alpha-GaN, Mn–Be defect pair (Mn(Ga)–Be(i)), charge state +1, Cs symmetry; RPBE at r2SCAN's lattice; average Be–N bond length over 3 bonds to the defect Be: 1.686 Å